Simulation summary

Q: What does CCSD(T)//ωB97X-D3(BJ) give for the gas-phase ion-pair formation e⁻ + RuH(PF3) → RuH⁺ + PF3⁻ + e⁻ (remark: not checked against measurements; a ground state's spin is unsure)?
A: The thermochemical threshold energy at 0 K is 10.72 eV.

Task: estimate the scalar-relativistic LDA result for a pair of neutral Kr and Pt atoms in vacuum (lowest state found, impact parameter b = 0, vs. Ecm) (remark: not checked against measurements).
Answer: distance of closest approach (at 300 eV) 0.941 Å, distance of closest approach (at 1000 eV) 0.700 Å and distance of closest approach (at 3000 eV) 0.514 Å